DFT results

When YP (Fm-3m) is measured, a = 5.661 Å (NaCl type). When rock-salt YP (space group Fm-3m) is calculated with r2SCAN meta-GGA, the lattice constant a is 5.682 Å.
We ran DFT (PBEsol) on the As_Te defect (6-fold site) in a sheet of Sb2SeTe2 (dopant: As, 7.14%) (remark: doubtful) and found that its work function is 5.36 eV.
When the (001) surface of rock-salt HfC (space group Fm-3m) (18.4 Å film) is calculated with DFT (PBEsol), the mean distance to the nearest neighbour is 2.266 Å, the distance between the film's outermost nuclei is 16.13 Å and the shortest distance between two atoms is 2.201 Å.
We ran r2SCAN meta-GGA on GeHf2O6 (space group C222) and found that its theoretical band gap is 4.95 eV.